MgZn in Pmma; DFT-r2SCAN; hyperbolic window width: 0.00 eV; average imaginary part of the interband relative permittivity (800–2500 nm): 61
Lu3Be2Si4 in C2/m; DFT-r2SCAN; average Bader charge of Lu: 1.56 e; average Bader charge of Be: 1.24 e; average Bader charge of Si: -1.79 e
Ba2InZn3 in Fmmm; DFT-r2SCAN; hyperbolic window width: 0.00 eV; average imaginary part of the interband relative permittivity (800–2500 nm): 32
Bi4Mg2Sr3 in C2/m; r²SCAN+rVV10; average Bader charge of Sr: 1.39 e; average Bader charge of Mg: 1.46 e; average Bader charge of Bi: -1.77 e